Ti2CBi [R-3m] | r2SCAN meta-GGA | density of states at the Fermi level with spin-orbit coupling 0.69 per eV per atom
hexagonal ordered W<sub>0.5</sub>Mo<sub>0.5</sub>Ru<sub>3</sub> [P-6m2] | r2SCAN meta-GGA | density of states at the Fermi level with spin-orbit coupling 1.00 per eV per atom